DFT results

| Crystal | Space group | Case | Functional | Remark | Result |
|---|---|---|---|---|---|
| dicobalt hexacarbonyl tert-butylacetylene adsorbed on Si0.5Ge0.5(100)-(2×1), with one Cl on each dimer atom | - | adsorbed as the whole molecule, 0.41 per square nanometre | r2SCAN+rVV10 | one random arrangement of the alloy | shortest nonbonded distance from adsorbate H to surface Cl 2.85 Å |
| orthorhombic IrSi | Pnma | P bound to the Ir vacancy | RPBE on rescaled r2SCAN geometries | not checked against measurements; the lowest interstitial has a host atom off its site, which may take a high barrier to reach; in the undisturbed crystal it would dissolve less, bind to vacancies more strongly and perhaps move faster | log10 of the vacancies per host atom needed to trap half of the P (100 °C) -24.1; log10 of the vacancies per host atom needed to trap half of the P (400 °C) -13.2; log10 of the vacancies per host atom needed to trap half of the P (800 °C) -8.2 |
| interstitial Y in a-SiCN:H with 21 at.% H | - | q = +1, mean over supercells | HSE06 on r2SCAN geometries | not checked against measurements; the glass is a bond-switching model; the guest binds to a flaw of the glass in some cells; the glass settles at the lowest site, which raises the barrier; a lower path may be missing | barrier to migrate 10 Å from its lowest site 3.73 eV |
| oxygen vacancy with 2 incorporated chlorine atoms near the interface of amorphous SiO₂ on amorphous InGaZnO₄ | - | 1.3 Å deep in a-InGaZnO₄, measured from interface 1 | DFT-r2SCAN | one site in one model; a lower structure may be missing; its depth differs with its charge; not checked against measurements | passivation reaction energy (negative if exothermic) exchanging atoms with Cl2 molecules (Fermi level at mid-gap of amorphous InGaZnO4) 0.04 eV; passivation reaction energy (negative if exothermic) from 2 HCl, releasing H2 (Fermi level at mid-gap of amorphous InGaZnO4) 1.98 eV |
| cubic GaP | F4̄3m | Li interstitial at the Ga-core Lomer dislocation, Burgers vector 1/2⟨110⟩, line along ⟨110⟩, glide plane (001), core structure: 5/7 ring, one defect per 15.4 Å of line | DFT-r2SCAN | this method missed its lab check in Si; includes the potential of a charged line, which depends on the cell; the crystal between the cell's cores is strongly sheared | binding energy to the dislocation (positive if they attract, Fermi level 0.34 eV above the valence band) 0.85 eV; binding energy to the dislocation (positive if they attract, Fermi level 1.14 eV above the valence band) 0.85 eV |
| MoBr₄* → MoBr₃* + Br* on Mo(110) precovered with 10.7 NH/nm² | - | slab cell with a surface area of 1.12 nm² | rev-vdW-DF2 | - | Mo-Br distance in the transition state (breaking bond) 3.03 Å; magnitude of the transition state's imaginary frequency (rigid slab) 23 cm-1; net Bader charge on the adsorbate in the transition state -0.95 e; zero-point correction to the forward barrier -0.01 eV |
| Rh substituting for one W atom at a depth of 3.1 Å in Si-terminated tetragonal WSi₂(112) | - | - | BEEF-vdW on rescaled rev-vdW-DF2 geometries | the same calculation in rev-vdW-DF2 missed its lab check on pure metals | substitution energy (Rh taken from solid Rh, W returned to solid W) -0.22 eV; segregation energy (from the like site 5.1 Å deep, negative if this site is favored) -0.31 eV |
| bond scission in adsorbed CH₂CH yielding C₂H₂* + H* on the Si/Ti-terminated (131) plane of the C54 polymorph of TiSi₂ (Miller indices for a < b < c) | - | - | r2SCAN+rVV10//rev-vdW-DF2 | the same calculation in rev-vdW-DF2 missed its lab check | activation barrier from the adsorbed reactant 0.69 eV |
| bare, unpassivated (0001) surface of the α polymorph of Al₂O₃ | - | surface Al atom (bonded to 3 O, and to N of the adsorbate; 0.6 Å above the adsorbate-free surface's top heavy atom) beside the adsorbed product of the step NH3 → NH2* + H* (NH3 dissociates at a bond to H), coverage = 0.73/nm2 | r2SCAN ΔSCF on r2SCAN+rVV10 geometries | its calibration, in a metal, may not carry over; the product may have lower forms | core-level Al 2p3/2 binding energy (from the vacuum level of the adsorbate-free surface, calibrated to one measured line) 78.08 eV |
| hafnon (HfO₄Si) | - | P replacing Si complexed with N replacing O (PSi–NO), charge +1, spin 1/2, about Cs symmetry, nucleus: Hf with 7 O at 2.07 to 2.29 Å and 1 N at 2.24 Å, 2.24 Å from the atom with the most spin | DFT-HSE06 | the isotropic part lacks core polarization | principal ¹⁷⁷Hf hyperfine value (smallest in size) -17.1 MHz; principal ¹⁷⁷Hf hyperfine value (middle in size) -17.8 MHz; principal ¹⁷⁷Hf hyperfine value (largest in size) -20.8 MHz |
| gas-phase dissociative ionization e⁻ + MnCp(C2Me2)(CO) → MnCp(C2Me2) + CO⁺ + 2 e⁻ | - | C2Me2: 2-butyne | ωB97M-V//ωB97X-D3(BJ) | not checked against measurements; a ground state's spin is unsure | thermochemical threshold energy at 0 K 14.47 eV |
| unsupported 5-cation-layer HfO₂ (101) slab cleaved from the tetragonal P42/nmc phase | - | Miller indices referred to a 3.6 × 3.6 × 5.2 Å cell, 1 HF adsorbed per 45 Å² surface cell on each side | r2SCAN+rVV10 | not checked against measurements; the bare film is only metastable; sensitive to the arrangement of H | change in ionisation energy from the bare film (from the bulk band edge, mean of both faces) 0.19 eV |